Formula & Space group & Case & Functional & Remark & Result \\
\hline
bixbyite In2O3 & #206 & Ga substituting for In, charge +1, spin 1/2, on the In site with 6 O at a mean 2.18 Å, about C1 symmetry, nucleus: In with 5 O at 2.09 to 2.19 Å, 2.54 Å from the atom with the most spin & r2SCAN on HSE06 geometries & - & CQ(¹¹⁵In) -145 MHz; net unpaired spin inside the atomic Voronoi polyhedron -0.006 electrons \\
InGaZnO4 & #10 & interstitial N, Ga and Zn ordered in rows, charge +1, spin 1, about Cs symmetry, nucleus: In with 5 O at 2.09 to 2.26 Å and 1 N at 2.26 Å, 2.26 Å from the atom with the most spin, mean of 2 alike & HSE & this charge is never the stable one & CQ(¹¹⁵In) 180 MHz; η 0.50; net unpaired spin inside the atomic Voronoi polyhedron 0.029 electrons; spin-up minus spin-down s occupation in the atom's PAW sphere 0.004 electrons; Np↑ − Np↓ in the atom's PAW sphere 0.013 electrons; d-orbital spin population in the atom's PAW sphere 0.017 electrons \\